Computed values

In_Si close to the Si4O5N2–Si(001) interface (3.4 Å deep in Si, measured from interface 1) was studied in HISS (remark: one site in one model; the same calculation in HSE06 missed its lab check), where its thermodynamic charge-state transition energy (0/-1) from the top of the silicon valence band equals 0.23 eV.

vacant O site near the junction of HfSiO4 with the (001) surface of Si (depth 7.1 Å in a-HfSiO4 from interface 1, top Si(001) face/HfSiO4, site bound to 1 Si and 2 Hf) was studied in r2SCAN (remark: one site in one model; one charge is only metastable; the same calculation in HSE06 missed its lab check), where its thermodynamic charge-state transition energy (+1/0) from the top of the silicon valence band equals -0.08 eV.

a Si dangling bond (backed by three Si) with N in place of the Si near the interface of SiO2 on Si(001) (0.8 Å into the Si from interface 2) was studied in TASK (remark: one site in one model; the same calculation in HSE06 missed its lab check), where its thermodynamic charge-state transition energy (0/-1) from the top of the silicon valence band equals 0.73 eV.

Within r2SCAN, interstitial H near the interface of HfO2 on Si(001) (0.1 Å into the amorphous HfO2 from interface 2, the lower (001) face of Si against HfO2, bonded to 2 Si at charge +1, bonded to 1 Si at charge -1) (remark: one site in one model; the same calculation in HSE06 missed its lab check) is found to have a thermodynamic charge-state transition energy (+1/-1) from the top of the silicon valence band of 0.17 eV.

a near-interface Si vacancy in Si3N4/Si(001) (site with 4 bonded Si neighbours, 5.4 Å into Si from interface 1) was studied in HSE06 (remark: one site in one model; this method missed its lab check), where its thermodynamic charge-state transition energy (0/-1) from the top of the silicon valence band equals 0.96 eV, its thermodynamic transition level (0/-1), energy below the conduction band minimum of Si equals 0.17 eV, its thermodynamic charge-state transition energy (0/-1) measured from the valence band top of amorphous Si3N4 equals 2.50 eV, its thermodynamic transition level (0/-1), energy below the conduction band minimum of amorphous Si3N4 equals 1.94 eV, its thermodynamic charge-state transition energy (-1/-2) from the top of the silicon valence band equals 1.12 eV and its thermodynamic transition level (-1/-2), energy below the conduction band minimum of Si equals 0.01 eV.

a near-interface Si vacancy in Si2N2O/Si(001) (site with 4 bonded Si neighbours, 2.3 Å into Si from interface 1) was studied in HSE06 (remark: one site in one model; one charge is only metastable; a nearby site is lower; a lower state of another sort isn't counted; includes a wider rearrangement of the stack; not converged with the cell's size; this method missed its lab check), where its thermodynamic charge-state transition energy (0/-2) from the top of the silicon valence band equals 1.41 eV, its thermodynamic transition level (0/-2), energy below the conduction band minimum of Si equals -0.28 eV, its thermodynamic charge-state transition energy (0/-2) measured from the valence band top of amorphous Si2N2O equals 2.90 eV and its thermodynamic transition level (0/-2), energy below the conduction band minimum of amorphous Si2N2O equals 2.11 eV.

Within r2SCAN, a Si vacancy near the interface of Al2O3 on Si(001) (1.8 Å into the Si from interface 2, the lower (001) face of Si against Al2O3, at a site bonded to 4 Si) (remark: one site in one model; one charge is only metastable; the defect moves or rebonds away from this site; includes a wider rearrangement of the stack; not converged with the cell's size; the same calculation in HSE06 missed its lab check) is found to have a thermodynamic charge-state transition energy (+2/0) from the top of the silicon valence band of -0.44 eV.